NiGe, (001)-oriented slab, ca. 9 Å thick; DFT-PBEsol; work function Φ 4.56 eV
(1 1 0) YPtSb surface in F-43m, film 13.8 angstroms in thickness; LAK; work function Φ 3.61 eV
(0 1 0) TiCoSi₄ surface in Amm2, film 6.9 angstroms in thickness; DFT (LDA); work function Φ 4.75 eV
(1 0 0) TiCrSi₂ surface in Imm2, film 8.9 angstroms in thickness; DFT-PBE (remark: doubtful); work function Φ 3.72 eV
(1 1 0) CoNiCdGe surface in P4mm, film 6.0 angstroms in thickness; DFT (LDA); work function Φ 4.67 eV
(11-20) Mo₃Ru₃Co surface in R3m, film 5.4 angstroms in thickness; DFT-PBEsol; work function Φ 4.37 eV
(0 0 1) WMo₂ surface in Fmmm, film 13.3 angstroms in thickness; DFT-PBE; work function Φ 4.14 eV
(1 0 0) Ti₂BC surface in P2₁/m, film 13.1 angstroms in thickness; DFT-PBEsol; work function Φ 3.21 eV
NbW₂S₃Se₃ in Cm, two-dimensional (2D) nanosheet, thickness of 2 layers; PBE+D3(BJ) (remark: doubtful); work function Φ 5.52 eV
HfVO4 in Cmmm, (100) surface, 13.1 Å film; DFT (LDA) (remark: doubtful); work function Φ 6.26 eV
MgCuAl₂, (001)-oriented slab, ~11 Å thick, outermost Al replaced by Ga; DFT-PBEsol; work function Φ 4.48 eV
ordered ZrSnS₂.₅Se₁.₅ in Pm, two-dimensional (2D) nanosheet, 1-layer; PBE+D3(BJ) (remark: doubtful); work function Φ 6.01 eV